First-principles data

TaMn$_{7}$Ni$_{8}$As$_{8}$ [#6]
functional: DFT-r2SCAN
remark: the magnetic order is undecided
net magnetic moment: 0.5 μB/atom

Ag$_{2}$InAs [#38]
functional: r2SCAN+rVV10
net magnetic moment: 0.0 μB/atom

YGe3N5 [P213]
functional: DFT-r2SCAN
net magnetic moment: 0.0 μB/atom

HgSnGeAs2 [Imma]
functional: r2SCAN+rVV10
net magnetic moment: 0.0 μB/atom

FePd$_{2}$Ag [#123]
functional: DFT-r2SCAN
net magnetic moment: 0.0 μB/atom

iron mononitride [#186]
functional: DFT-r2SCAN
net magnetic moment: 0.0 μB/atom

Ti$_{2}$GaSi [#123]
functional: DFT-r2SCAN
net magnetic moment: 0.0 μB/atom

Ga$_{2}$GeSb [#122]
functional: DFT-r2SCAN
net magnetic moment: 0.0 μB/atom

Ni$_{2}$Pd$_{6}$Te [#12]
functional: DFT-r2SCAN
net magnetic moment: 0.0 μB/atom

Ti3WN6 [Pm]
functional: DFT-r2SCAN
net magnetic moment: 0.0 μB/atom

Ga(HF$_{2}$)F$_{2}$ [#9]
functional: r2SCAN+rVV10
net magnetic moment: 0.0 μB/atom

TaMnSi2 [Cmcm]
functional: DFT-r2SCAN
net magnetic moment: 0.0 μB/atom

Sr2Cu2IrO5 [Cmmm]
functional: DFT-r2SCAN
net magnetic moment: 0.0 μB/atom

SrLa$_{2}$CoO$_{6}$ [#4]
functional: r2SCAN+U
remark: the magnetic order is undecided
net magnetic moment: 0.0 μB/atom

Sr$_{8}$Ru$_{4}$WTeO$_{24}$ [#2]
functional: DFT-r2SCAN
net magnetic moment: 0.0 μB/atom

BaSnGe [#164]
functional: DFT-r2SCAN
net magnetic moment: 0.0 μB/atom